Calculated properties

Formula  Space group  Functional  Hole effective density of states (Nv) at 300 K [per cm³]  Separation of the two highest valence bands in the VBM spin channel [eV]  Magnitude of the VBM offset between spin channels [eV]
monoclinic VP$_4$O$_{12}$  P2$_1$  r2SCAN+U  2.9e+20  0.00  0.70